Computed values

crystal & space group & method & result \\
\hline
ZnRu$_{2}$B$_{2}$ & #65 & DFT (r2SCAN) & volume 10.5 Å³ per atom \\
YPb$_{2}$F$_{7}$ & #15 & DD-RSH-CAM with spin-orbit coupling & calculated band gap 7.25 eV \\
GaCu$_{2}$TlSe$_{4}$ & #121 & DFT (r2SCAN) & density 6.29 g/cm³; energy above competing phases 18 meV/atom; cohesive energy 3.29 eV/atom; states at Fermi level 0.06 per eV per atom \\
Zn3SeO6 & R3 & DFT (r2SCAN) & electronic permittivity by r2SCAN 4.54 \\
Fe$_{2}$BaSe$_{4}$ & #87 & DFT (r2SCAN) & shear modulus 13 GPa; Young's modulus 35 GPa \\
SnBiNa$_{3}$O$_{5}$ & #12 & DFT (r2SCAN) & volume 13.6 Å³ per atom \\
Pd$_{2}$NiLi & #65 & DFT (r2SCAN) & magnetic moment 0.28 μB per atom \\
Ga$_{2}$Ti & #141 & DFT (r2SCAN) & volume 15.4 Å³ per atom \\
sodium tetrachlorocobaltate(II) & Pnma, #62 & r2SCAN+rVV10 & spin polarisation of a current along its best direction 0.0 %; largest altermagnetic splitting 0.00 eV; mean altermagnetic splitting 0.000 eV; lead of the best altermagnetic order over the best other -0.9 meV per magnetic atom \\
CrYS$_{3}$ & #62 & r2SCAN+rVV10 & density 4.18 g/cm³; energy above competing phases 8 meV/atom; cohesive energy 5.20 eV/atom \\
Ni$_{2}$Ba$_{2}$O$_{5}$ & #38 & r2SCAN+U & largest atomic moment 0.72 μB; magnetisation 0.00 T; lead of parallel spins over the best other order -46 meV per magnetic atom \\
AcTlCs$_{2}$I$_{6}$ & #225 & HSEsol & magnetic moment 0.00 μB per atom \\